DFT results

Compound, Case, Method, Remark, E_seg relative to a substitutional site in bulk Cu (negative if bound) [eV]
Si solute at the Σ3 (111)[11̄0] STGB in fcc Cu, "substitutional solute on the Cu sublattice at the boundary plane, 0.66 nm²/solute", r²SCAN, this method missed its lab check, -0.02